Simulation summary

We ran DFT-PBEsol on ScZr2Al (No. 119) and found that its Debye temperature from elastic constants is 379.3 K.

We ran PET-MAD-S 1.6 (machine-learned potential) on K2WO2F4 (C2/m) and found that its Debye temperature from elastic constants is 247.9 K.

When RbZnP (P63/mmc) is calculated with DFT (LDA), the Debye temperature from elastic constants is 308.3 K.

We ran SG4 on Pd2AuAl (No. 123) and found that its Debye temperature from elastic constants is 287.8 K.

We ran DFT-PBEsol on TiGeO4 (No. 26) and found that its Debye temperature from elastic constants is 358.4 K.

We ran PET-OMAD-S (machine-learned potential) on MgHgS2 (No. 160) and found that its Debye temperature from elastic constants is 203.4 K.

We ran DFT-PBEsol on ZrTiMo2Si4 (No. 6) and found that its Debye temperature from elastic constants is 531.8 K.

When WSi3C4 (Amm2) is calculated with DFT-PBEsol, the Debye temperature from elastic constants is 631.4 K.

When Li2YScS4 (No. 10) is calculated with PET-OMat-S (machine-learned potential), the Debye temperature from elastic constants is 396.4 K.

When CsIBr6 (No. 166) is calculated with DFT-PBEsol, the Debye temperature from elastic constants is 102.1 K.

When ZnBe4SSe4 (No. 119) is calculated with DFT-PBEsol, the Debye temperature from elastic constants is 427.4 K.

We ran DFT-PBEsol on Rb2ZnGeTe4 (I-42m) and found that its Debye temperature from elastic constants is 141.4 K.

We ran DFT (r2SCAN) on Ag2CdSiSe2Te2 (No. 5) and found that its Debye temperature from elastic constants is 176.3 K.

We ran hybrid DFT (HSE06) on Ge3C (No. 164) and found that its Debye temperature from elastic constants is 443.6 K.

When BeMg3S2Se2 (No. 160) is calculated with DFT-PBEsol, the Debye temperature from elastic constants is 307.8 K.

When CaPb2SnTe4 (No. 10) is calculated with DFT-PBEsol, the Debye temperature from elastic constants is 197.3 K.

When Ti2ZnN (No. 166) is calculated with DFT-PBEsol, the Debye temperature from elastic constants is 522.0 K.

We ran hybrid DFT (HSE06) on Zr2ZnN (No. 166) and found that its Debye temperature from elastic constants is 455.9 K.

When RbKSe (No. 131) is calculated with DFT-PBEsol, the Debye temperature from elastic constants is 157.1 K.

When Mg2Hg2Zn3Te7 (R3m) is calculated with DFT-PBEsol, the Debye temperature from elastic constants is 174.5 K.

When B2Al2NP3 (No. 5) is calculated with PET-OMAD-S (machine-learned potential), the Debye temperature from elastic constants is 752.0 K.

We ran DFT-PBEsol on NaAsSe2 (No. 160) and found that its Debye temperature from elastic constants is 260.2 K.

When NbNi2Cu (P4/mmm) is calculated with hybrid DFT (HSE06), the Debye temperature from elastic constants is 328.1 K.

We ran DFT-PBEsol on Hf2Nb2CN3 (No. 65) and found that its Debye temperature from elastic constants is 575.7 K.

When Tl2Se5 (No. 87) is calculated with DFT (r2SCAN), the Debye temperature from elastic constants is 155.7 K.

When In4BAs3Sb2 (No. 8) is calculated with DFT-PBEsol, the Debye temperature from elastic constants is 246.6 K.

We ran DFT-PBEsol on Ba4CuPdO6 (No. 12) and found that its Debye temperature from elastic constants is 331.8 K.

We ran PET-OMat-S (machine-learned potential) on Ga2AlP2As (No. 44) and found that its Debye temperature from elastic constants is 404.9 K.

When BaSrPtBr (No. 11) is calculated with hybrid DFT (HSE06), the Debye temperature from elastic constants is 146.5 K.

We ran DFT-PBEsol on Ta3Ir2NiZnAl2 (No. 38) and found that its Debye temperature from elastic constants is 373.4 K.

We ran PET-OMat-S (machine-learned potential) on V2MnRu2Ir (No. 139) (remark: not the ground state) and found that its Debye temperature from elastic constants is 354.9 K.

When Rb2Li2PtO4 (C2/m) is calculated with DFT-PBEsol, the Debye temperature from elastic constants is 355.1 K.